Crystal, Symmetry, Case, experiment, Method, Remark, Result
tetragonal TiNb3Ru8, "P-4m2, #115", -, -, DFT-PBE, -, density of states within about 0.4 eV of the Fermi level 1.215 states/eV per atom
monoclinic Hf7ZrC8, "C2/m, #12", 5 GPa, -, DFT-PBEsol, -, density of states within about 0.4 eV of the Fermi level 0.145 states/eV per atom
TaWAl10, P312, +2.4% uniaxial strain along [11-20], -, DFT (r2SCAN), doubtful, density of states within about 0.4 eV of the Fermi level 0.271 states/eV per atom
CdI2-type iron dichloride, -, -, "FeCl2 (CdCl2 type, R-3m): ordered moment 4.5 μB (for Fe, extrapolated to 0 K)", DFT (LDA), -, density of states within about 0.4 eV of the Fermi level 0.891 states/eV per atom; largest spin moment on one atom 3.434 μB
TiPtSi, Pnma, on the lattice of ZrPtSi, -, DFT (r2SCAN), -, density of states within about 0.4 eV of the Fermi level 0.481 states/eV per atom
hexagonal Cu2Cd5, "P6_3/mmc, #194", "uniaxial [0001] strain of +1.5%, laterally clamped", -, DFT-PBE, -, density of states within about 0.4 eV of the Fermi level 0.264 states/eV per atom
orthorhombic Mg2NbO4, "Imma, #74", -, -, DFT-PBEsol, doubtful, density of states within about 0.4 eV of the Fermi level 0.172 states/eV per atom
orthorhombic HgSnMgO3, "Pmm2, #25", 12 GPa, -, DFT (r2SCAN), doubtful, density of states within about 0.4 eV of the Fermi level 0.084 states/eV per atom
monoclinic InLiO, "C2/m, #12", -, -, DFT (r2SCAN), -, density of states within about 0.4 eV of the Fermi level 0.117 states/eV per atom
hexagonal MgCo2, "P6_3/mmc, #194", "collinear AFM, moments changing sign from one (11-20) plane to the next", -, DFT (LDA), doubtful, density of states within about 0.4 eV of the Fermi level 1.308 states/eV per atom
monoclinic Mo3ReS4Se4, "Pm, #6", "+2.4% equibiaxial strain in (001), other strain components zero", -, PBE+D3(BJ), -, "density of states within about 0.4 eV of the Fermi level 0.268 states/eV per atom; energy relative to the unstrained cell 12.73 meV/atom; mean in-plane stress, positive in tension 4.403 GPa"
trigonal Sn4STe7, "P3m1, #156", with the lattice vectors of Mo4STe7, -, DFT (LDA), -, density of states within about 0.4 eV of the Fermi level 0.633 states/eV per atom
orthorhombic W2GeSiO8, "Pmmm, #47", -, -, r2SCAN+rVV10, -, density of states within about 0.4 eV of the Fermi level 0.279 states/eV per atom
rutile vanadium(IV) oxide, -, "collinear AFM, moments changing sign from one (001) plane to the next", -, DFT-PBE, -, density of states within about 0.4 eV of the Fermi level 0.801 states/eV per atom; largest spin moment on one atom 0.009 μB; energy relative to the ferromagnetic start 82.42 meV per V atom
NbSiC2, P3m1, -, -, DFT (r2SCAN), -, density of states within about 0.4 eV of the Fermi level 0.372 states/eV per atom
AuAgGa4, Pmn21, -, -, DFT-PBE, -, density of states within about 0.4 eV of the Fermi level 0.327 states/eV per atom
TiV3Co4Si4, Pm, -0.8% uniaxial strain along [100], -, DFT (LDA), -, density of states within about 0.4 eV of the Fermi level 0.775 states/eV per atom
MnP-type nickel monosilicide, -, -, -, PBE+SOC, -, density of states within about 0.4 eV of the Fermi level 0.267 states/eV per atom
PdNi7Ge4Si4, Pm, +0.8% uniaxial strain along [001], -, DFT-PBEsol, -, "density of states within about 0.4 eV of the Fermi level 0.300 states/eV per atom; energy relative to the unstrained cell 0.233 meV/atom; uniaxial stress, positive in tension 0.807 GPa"
roaldite (tetrairon mononitride), -, non-spin-polarized, -, PW91, -, density of states within about 0.4 eV of the Fermi level 2.104 states/eV per atom
Hf6AlC7, R-3m, -, -, PW91, doubtful, density of states within about 0.4 eV of the Fermi level 0.287 states/eV per atom
monoclinic Ti6CN5, "P2/m, #10", uniaxial strain ∥ [010]: -1.5%, -, DFT (LDA), -, density of states within about 0.4 eV of the Fermi level 0.385 states/eV per atom
orthorhombic copper cobalt tin selenide, "Fmm2, #42", -, -, DFT (LDA), -, density of states within about 0.4 eV of the Fermi level 0.548 states/eV per atom; largest spin moment on one atom 1.721 μB
In2Ga3AuBi6, P3m1, on the lattice of In2Ga3AuSb6, -, DFT (r2SCAN), -, density of states within about 0.4 eV of the Fermi level 0.249 states/eV per atom
orthorhombic Co2NiRh2CuAl6, "Pmm2, #25", -, -, DFT (LDA), -, density of states within about 0.4 eV of the Fermi level 0.363 states/eV per atom
orthorhombic HfNb2VO8, "Cmmm, #65", uniaxial strain ∥ [001]: +1.6%, -, DFT-PBEsol, "doubtful: the average over energy may be far from the value at the Fermi level itself, and can even change the other way", density of states within about 0.4 eV of the Fermi level 0.406 states/eV per atom
Pb2Ge3Si7, Cm, -, -, DFT (LDA), -, density of states within about 0.4 eV of the Fermi level 0.210 states/eV per atom
trigonal Ge3Pb5C5Sn3, "P3m1, #156", -, -, rSCAN, -, density of states within about 0.4 eV of the Fermi level 0.281 states/eV per atom
cubic TaSTe, "F-43m, #216", with the lattice vectors of ReSTe, -, DFT-PBEsol, doubtful, density of states within about 0.4 eV of the Fermi level 0.641 states/eV per atom
NbMoSn2S8, Pmm2, -, -, optB88-vdW, -, density of states within about 0.4 eV of the Fermi level 0.425 states/eV per atom
MgCdCu2O4, Pm, Pm order with 62% unlike pairs, -, DFT-PBEsol, doubtful, density of states within about 0.4 eV of the Fermi level 0.562 states/eV per atom; spin polarisation near the Fermi level -29.58 %
monoclinic NbV3Se8, "C2/m, #12", -, -, DFT-PBEsol, -, density of states within about 0.4 eV of the Fermi level 0.577 states/eV per atom; spin polarisation near the Fermi level 30.64 %; largest spin moment on one atom 1.251 μB